Simulation summary

Within DFT-r2SCAN, substitutional Se on the Cl site (SeCl) (site 2 of 3) in La₄InCl₅ [P1̄, No. 2] (1 in 20) is found to have an energy of substitution of -0.41 eV.